First-principles data

HSE06 ΔSCF on r2SCAN+rVV10 geometries gives an F atom (in F5W; bonded to W, and to Hf of the surface; F-W 1.98 Å, F-surface Hf 2.17 Å) of the adsorbed product of the step WF6 → WF5* + F* on clean m-HfO2(-111) (surface coverage 0.76 nm⁻²) (remark: not checked against measurements; the product may have lower forms) a F 1s binding energy minus that of F bonded to W in gaseous WF6 of -2.37 eV.
PBEsol ΔSCF on r2SCAN+rVV10 geometries predicts that an F atom (bonded to W; one of 5 alike) of intact adsorbed WF6 on OH/NH-terminated β-Si3N4(0001) with 6.0 OH nm⁻² and 6.0 NH nm⁻² (surface coverage 0.67 nm⁻²) (remark: not checked against measurements; the surface is metastable, as it has a lower form; a bond of the surface opens; less sure, as electrons probably drifted into a level that the hole pulls down) has a F 1s binding energy minus that of F bonded to W in gaseous WF6 of -2.61 eV.
r2SCAN ΔSCF on r2SCAN+rVV10 geometries gives an F atom (bonded to Si of the surface; one of 3 alike) of reacted ClF3 (split into Cl (on Si) and 3 × F (on Si)) on clean NiSi(010) (Pnma setting, b the shortest axis) (surface coverage 0.89 nm⁻²) (remark: not checked against measurements; the thin slab distorts; the surface is metastable, as it has a lower form; other products may be lower) a ΔEB(F 1s) + Φ(adsorbate-free surface), relative to the average over 3 F bonded to Cl in gaseous ClF3 of -3.61 eV, an initial-state part of the F 1s shift (relative to F bonded to Cl in gaseous ClF3, a mean over 3 such atoms, after adding the adsorbate-free surface's work function) of -1.57 eV and a final-state (screening) part of the F 1s shift (relative to F bonded to Cl in gaseous ClF3, a mean over 3 such atoms, after adding the adsorbate-free surface's work function) of -2.04 eV.
HSE06 ΔSCF on r2SCAN+rVV10 geometries predicts that an F atom (in FN; bonded to N) of reacted NF3 (split into FN (on As and Ga) and 2 × F (on Ga)) on clean (110) surface of GaAs (surface coverage 0.74 nm⁻²) (remark: not checked against measurements; other products may be lower; less sure, as electrons probably drifted into a level that the hole pulls down) has a F 1s binding energy minus that of F bonded to N in gaseous NF3 of -4.82 eV.
r2SCAN ΔSCF on r2SCAN+rVV10 geometries predicts that an F atom (bonded to Si; F-Si 1.63 Å) of intact adsorbed SiF4 on bare monoclinic ZrO2(-111) (coverage 0.75 per nm²) (remark: not checked against measurements; at best metastable, as a reacted form is lower) has a F 1s binding energy minus that of F bonded to Si in gaseous SiF4 of -4.07 eV, a ΔBE_initial(F 1s) vs. F bonded to Si in SiF4(g) of -2.26 eV and a core-hole screening part of the F 1s CLS relative to F bonded to Si in an isolated SiF4 molecule of -1.81 eV.
HSE06 ΔSCF on r2SCAN geometries gives the F-Ca pair (F_N–Ca_Ga) in α-gallium(III) nitride (charge +1, atom: F with 3 Ga at 2.13 to 2.23 Å and 1 Ca at 2.22 Å, part of the defect) (remark: such values missed their lab check, which had only other elements) a F 1s BE shift referenced to the fluorine-on-nitrogen defect with charge +2 of -0.14 eV.
PBEsol ΔSCF on r2SCAN+rVV10 geometries gives an F atom (bonded to Ge of the surface; F-surface Ge 1.80 Å) of reacted ClF3 (split into ClF (with no bond to the surface) and 2 × F (on Ge)) on OH/H-terminated Ge(100)-(2×1) (one of each per dimer, all OH on the same side of the dimer row) (surface coverage 0.78 nm⁻²) (remark: not checked against measurements; other products may be lower) a F 1s binding energy shift with respect to the mean F bonded to Cl in the free ClF3 molecule (3 atoms) of -3.84 eV.
PBEsol ΔSCF on r2SCAN geometries predicts that the F-B pair (F_O–B_Mg) in cubic MgO (magnesia) in #225 (charge 0, atom: F with 3 Mg at 1.86 to 1.98 Å, part of the defect) (remark: such values missed their lab check, which had only other elements) has a F 1s BE shift referenced to the fluorine-on-oxygen defect with charge +1 of -1.92 eV.
HSE06 ΔSCF on r2SCAN+rVV10 geometries gives an F atom (bonded to W; one of 6 alike) of intact adsorbed WF6 on AlN(10-10), with one NH2 on each top Al and one H on each top N (coverage 1.08 per nm²) (remark: not checked against measurements; at best metastable, as a reacted form is lower; a bond of the surface opens) a F 1s binding energy minus that of F bonded to W in gaseous WF6 of -5.09 eV.
PBEsol ΔSCF on r2SCAN+rVV10 geometries predicts that an F atom (in F5Mo; bonded to Mo, and to Zn of the surface; F-Mo 2.09 Å, F-surface Zn 1.91 Å) of reacted MoF6 (split into F5MoO (with O from the slab, on Zn) and F (on Zn)) on fluorinated wurtzite ZnO(10-10), with 11.9 F per nm² (coverage 0.75 per nm²) (remark: not checked against measurements; the surface is metastable, as it has a lower form; other products may be lower) has a F 1s binding energy minus that of F bonded to Mo in gaseous MoF6 of -1.84 eV.
RPBE ΔSCF on r2SCAN+rVV10 geometries predicts that an F atom (bonded to Al and Ru of the surface) of reacted SF4 (split into FS (on Ru), F (on Al) and 2 × F (on Al and Ru)) on clean (110) surface of RuAl (surface coverage 1.00 nm⁻²) (remark: not checked against measurements; other products may be lower) has a ΔEB(F 1s) + Φ(adsorbate-free surface), relative to the average over 4 F bonded to S in gaseous SF4 of -5.02 eV.
r2SCAN ΔSCF on r2SCAN+rVV10 geometries gives an F atom (in F2S; bonded to S; one of 2 alike) of reacted SF4 (split into F2S (on Co) and 2 × F (on Co)) on bare Co(0001) slab (surface coverage 1.19 nm⁻²) (remark: not checked against measurements; other products may be lower) a ΔEB(F 1s) + Φ(adsorbate-free surface), relative to the average over 4 F bonded to S in gaseous SF4 of -4.52 eV, an initial-state part of the F 1s shift (relative to F bonded to S in gaseous SF4, a mean over 4 such atoms, after adding the adsorbate-free surface's work function) of -0.73 eV and a final-state (screening) part of the F 1s shift (relative to F bonded to S in gaseous SF4, a mean over 4 such atoms, after adding the adsorbate-free surface's work function) of -3.79 eV.
HSE06 ΔSCF on r2SCAN+rVV10 geometries predicts that an F atom (in F5Mo; bonded to Mo; accepting an H bond from O; one of 4 alike) of reacted MoF6 (split into F5MoO (with O from the slab, on In) and F (on In)) on hydroxylated bixbyite In2O3(111), with 3.4 bridging OH per nm² (coverage 0.56 per nm²) (remark: not checked against measurements; other products may be lower; less sure, as electrons probably drifted into a level that the hole pulls down) has a F 1s binding energy minus that of F bonded to Mo in gaseous MoF6 of -3.22 eV.
RPBE ΔSCF on r2SCAN+rVV10 geometries predicts that an F atom (bonded to Sn, and to Cu of the surface; one of 3 alike) of intact adsorbed SnF4 on bare Cu(111) slab (surface coverage 1.14 nm⁻²) (remark: not checked against measurements; partly dissociated, with a bond stretched by over 18%) has a ΔBE(F 1s) vs. F bonded to Sn in SnF4(g) (adsorbate-free surface work function Φ added) of -4.51 eV.
PBEsol ΔSCF on r2SCAN+rVV10 geometries predicts that an F atom (bonded to Nb; accepting an H bond from O; one of 5 alike) of intact adsorbed NbF5 on hydroxylated α-Al2O3(0001), with 15.3 bridging OH per nm² (coverage 0.73 per nm²) (remark: not checked against measurements; a bond of the surface opens; less sure, as electrons probably drifted into a level that the hole pulls down) has a F 1s binding energy shift with respect to the mean F bonded to Nb in the free NbF5 molecule (5 atoms) of -2.90 eV.
RPBE ΔSCF on r2SCAN+rVV10 geometries predicts that an F atom (in F4W; bonded to W) of the adsorbed product of the step WF5* → WF4* + F* (earlier: WF6 dissociates at its bond to F) on bare Al(111) slab (surface coverage 0.91 nm⁻²) (remark: not checked against measurements; not fully relaxed in its magnetic state; may be in another magnetic state; the product may have lower forms) has a ΔBE(F 1s) vs. F bonded to W in WF6(g) (adsorbate-free surface work function Φ added) of -4.75 eV.
RPBE ΔSCF on r2SCAN+rVV10 geometries gives an F atom (bonded to Ti of the surface) of reacted hexafluorobutadiene (split into C4F5 (on Ti) and F (on Ti)) on bare TiN(100) (coverage 0.86 per nm²) (remark: not checked against measurements; other products may be lower) a ΔEB(F 1s) + Φ(adsorbate-free surface), relative to gaseous C4F6 F bonded to C at 1.35 Å of -7.06 eV.
RPBE ΔSCF on r2SCAN+rVV10 geometries predicts that an F atom (bonded to Ti) of intact adsorbed TiF4 on bare Ru(0001) slab (surface coverage 0.99 nm⁻²) (remark: not checked against measurements) has a ΔBE(F 1s) vs. F bonded to Ti in TiF4(g) (adsorbate-free surface work function Φ added) of -3.89 eV.
r2SCAN ΔSCF on r2SCAN+rVV10 geometries predicts that an F atom (bonded to C; one of 6 alike) of intact adsorbed hexafluoroacetylacetone (enol) on clean (110) surface of In0.5Ga0.5As (surface coverage 0.69 nm⁻²) (remark: not checked against measurements; the alloy is an ordered stand-in) has a core-level F 1s binding-energy shift relative to F bonded to C in gaseous Hhfac, a mean over 6 such atoms of -1.88 eV, an initial-state part of the F 1s shift (relative to F bonded to C in gaseous Hhfac, a mean over 6 such atoms) of -0.46 eV and a final-state (screening) part of the F 1s shift (relative to F bonded to C in gaseous Hhfac, a mean over 6 such atoms) of -1.42 eV.
r2SCAN ΔSCF on r2SCAN+rVV10 geometries gives an F atom (bonded to Si of the surface) of reacted NF3 (split into FN (on Ge and Si), F (on Si) and F (on Ge)) on Si0.5Ge0.5(100)-(2×1) slab whose dimer atoms each carry one Cl (surface coverage 0.82 nm⁻²) (remark: not checked against measurements; one random arrangement of the alloy; other products may be lower) a F 1s binding energy minus that of F bonded to N in gaseous NF3 of -3.24 eV, a ΔBE_initial(F 1s) vs. F bonded to N in NF3(g) of -0.71 eV and a core-hole screening part of the F 1s CLS relative to F bonded to N in an isolated NF3 molecule of -2.53 eV.
r2SCAN ΔSCF on r2SCAN+rVV10 geometries gives an F atom (bonded to C; F-C 1.35 Å; one of 2 alike) of intact adsorbed hexafluorobutadiene on bare C54-TiSi2(001) (coverage 0.64 per nm²) (remark: not checked against measurements; the thin slab distorts; the surface is metastable, as it has a lower form; at best metastable, as a reacted form is lower) a ΔEB(F 1s) + Φ(adsorbate-free surface), relative to the average over 2 F bonded to C in gaseous C4F6 of -3.26 eV, an initial-state part of the F 1s shift (relative to F bonded to C in gaseous C4F6, a mean over 2 such atoms, after adding the adsorbate-free surface's work function) of -0.79 eV and a final-state (screening) part of the F 1s shift (relative to F bonded to C in gaseous C4F6, a mean over 2 such atoms, after adding the adsorbate-free surface's work function) of -2.47 eV.
PBEsol ΔSCF on r2SCAN+rVV10 geometries predicts that an F atom (in F5W; bonded to W; F-W 1.87 Å) of the adsorbed product of the step WF6 → WF5* + F* on bare Pd(111) slab (surface coverage 0.95 nm⁻²) (remark: not checked against measurements; the product may have lower forms; a charge-transfer final state, so the main line may lie higher) has a ΔBE(F 1s) vs. F bonded to W in WF6(g) (adsorbate-free surface work function Φ added) of -4.58 eV.
r2SCAN ΔSCF on r2SCAN+rVV10 geometries predicts that an F atom (in F4W; bonded to W) of the adsorbed product of the step WF5* → WF4* + F* (earlier: WF6 dissociates at its bond to F) on bare W(110) slab (surface coverage 0.88 nm⁻²) (remark: not checked against measurements; the product may have lower forms) has a ΔBE(F 1s) vs. F bonded to W in WF6(g) (adsorbate-free surface work function Φ added) of -3.88 eV, a F 1s BE shift, initial-state part (adsorbate-free surface WF added, reference: F bonded to W in gas-phase WF6) of -1.00 eV and a F 1s BE shift due to final-state effects, referenced to F bound to W in WF6 vapor (WF of the adsorbate-free surface added to the BE) of -2.88 eV.
PBEsol ΔSCF on r2SCAN+rVV10 geometries predicts that an F atom (in F5W; bonded to W, and to Ga of the surface; F-W 2.06 Å, F-surface Ga 1.90 Å) of reacted WF6 (split into F5W (on Ga and O) and F (on Ga)) on adsorbate-free β-Ga2O3(010) (surface coverage 0.73 nm⁻²) (remark: not checked against measurements; the surface is metastable, as it has a lower form; other products may be lower) has a F 1s binding energy minus that of F bonded to W in gaseous WF6 of -2.05 eV.
PBEsol ΔSCF on r2SCAN+rVV10 geometries predicts that an F atom (in C5HF6O2; bonded to C; one of 6 alike) of reacted hexafluoroacetylacetone (enol) (split into C5HF6O2 (on Si) and H (on O)) on dried a-SiO2 with strained, exposed Si atoms and 1.4 free OH groups per nm² (surface coverage 0.69 nm⁻²) (remark: not checked against measurements; one small patch, and a learned potential made the glass; the surface is metastable, as it has a lower form; other products may be lower) has a core-level F 1s binding-energy shift relative to F bonded to C in gaseous Hhfac, a mean over 6 such atoms of -0.72 eV.
r2SCAN ΔSCF on r2SCAN+rVV10 geometries gives an F atom (in C5HF6O2; bonded to C, and to Y of the surface) of reacted hexafluoroacetylacetone (enol) (split into C5HF6O2 (on Y) and H (on O)) on fluorinated bixbyite-type Y2O3(111) with 3.1 F atoms/nm² in bridge sites (surface coverage 0.52 nm⁻²) (remark: not checked against measurements; other products may be lower) a core-level F 1s binding-energy shift (relative to F bonded to C in gaseous Hhfac, F-C 1.35 Å) of -1.12 eV, an initial-state part of the F 1s shift (relative to F bonded to C in gaseous Hhfac, F-C 1.35 Å) of 0.27 eV and a final-state (screening) part of the F 1s shift (relative to F bonded to C in gaseous Hhfac, F-C 1.35 Å) of -1.39 eV.
HSE06 ΔSCF on r2SCAN+rVV10 geometries predicts that an F atom (in F5Mo; bonded to Mo, and to Sn of the surface) of reacted MoF6 (split into F5Mo (on O and Sn) and F (on Sn)) on clean rutile SnO2(110) surface (surface coverage 0.78 nm⁻²) (remark: not checked against measurements; other products may be lower; less sure, as electrons probably drifted into a level that the hole pulls down) has a F 1s binding energy minus that of F bonded to Mo in gaseous MoF6 of -1.09 eV.
PBEsol ΔSCF on r2SCAN+rVV10 geometries gives an F atom (in F5Mo; bonded to Mo; one of 5 alike) of the adsorbed product of the step MoF6 → MoF5* + F* on bare Pt(111) slab (surface coverage 0.94 nm⁻²) (remark: not checked against measurements; the program warned about the relaxation's electronic state; the product may have lower forms; a charge-transfer final state, so the main line may lie higher) a ΔBE(F 1s) vs. F bonded to Mo in MoF6(g) (adsorbate-free surface work function Φ added) of -3.94 eV.